CdTe [F-43m], in compression along [100], other stresses relaxed by RPBE (remark: past the first instability in r2SCAN) → σ$_{true}$ (compression positive) at compressive strain ε = 30% 3.47 GPa